First-principles data

crystal, symmetry, case, method, result, observed
cassiterite (stannic oxide), -, "(100) surface, t_film = 11.9 Å", PBEsol, computed smallest direct gap 1.409 eV, SnO2 (P42/mnm): band gap = 3.5 eV (n-type electrode)
CdCl2-type cobalt dichloride, R-3m, "ultrathin sheet, layer count 2", rev-vdW-DF2, electron affinity 6.28 eV, -